Calculated properties

Calculations on Ga3 N2 Y7 in P2/m, #10 with r2SCAN yield a D(E) averaged from about 0.4 eV below to about 0.4 eV above E$_{F}$ of 0.387 states/eV per atom.
With r2SCAN+SOC, we obtain for Pu1 Zn2 in Fd-3m, #227 a D(E) averaged from about 0.4 eV below to about 0.4 eV above E$_{F}$ of 1.198 states/eV per atom, a highest spin magnetic moment among all atomic sites of 5.118 μ_B and a largest orbital moment magnitude on any atom of 1.552 μ_B.
Calculations on Ni$_{\mathrm{Pt}}$ in Pt2 Si3 in P6$_{3}$/mmc, #194 (1 in 16) with PBEsol yield a D(E) averaged from about 0.4 eV below to about 0.4 eV above E$_{F}$ of 0.291 states/eV per atom.
With PBEsol, we obtain for Ba2 Pt3 Zn6 in P31m, #157 a D(E) averaged from about 0.4 eV below to about 0.4 eV above E$_{F}$ of 0.387 states/eV per atom.
With r2SCAN, we obtain for Bi$_{\mathrm{Sb}}$ in Au1 In1 Sb1 in F-43m, #216 (1 in 8) a D(E) averaged from about 0.4 eV below to about 0.4 eV above E$_{F}$ of 0.501 states/eV per atom.
With r2SCAN+SOC, we obtain for B1 Pt2 in Fddd, #70 a D(E) averaged from about 0.4 eV below to about 0.4 eV above E$_{F}$ of 0.289 states/eV per atom.
With r2SCAN, we obtain for Pt3 S2 Se8 Sn2 in P3m1, #156 a D(E) averaged from about 0.4 eV below to about 0.4 eV above E$_{F}$ of 0.114 states/eV per atom.
With rVV10, we obtain for As$_{\mathrm{S}}$ (site 3 of 3) in Pt1 S3 Te1 Zr1 in P3m1, #156 (8.33% As) a D(E) averaged from about 0.4 eV below to about 0.4 eV above E$_{F}$ of 0.368 states/eV per atom.
With HISS, we obtain for neutral V$_{\mathrm{Nb}}$ (13-fold site) in Nb5 S2 in P-1, #2 (28-atom cell) a D(E) averaged from about 0.4 eV below to about 0.4 eV above E$_{F}$ of 0.478 states/eV per atom.
With HSE06, we obtain for B2 Ti3 in P4/mbm, #127 a D(E) averaged from about 0.4 eV below to about 0.4 eV above E$_{F}$ of 0.741 states/eV per atom.
Calculations on neutral V$_{\mathrm{Pt}}$ in Hf1 Pt1 Sc1 in Pnma, #62 (24-atom cell) with SG4 yield a D(E) averaged from about 0.4 eV below to about 0.4 eV above E$_{F}$ of 0.784 states/eV per atom.
With HSE06, we obtain for Cu14AlSn in Amm2 a D(E) averaged from about 0.4 eV below to about 0.4 eV above E$_{F}$ of 0.231 states/eV per atom.